| formula | space group | method | calculated Eg [eV] |
|---|---|---|---|
| Y6AlTe2 | P-62m | HSE06 | 0.00 |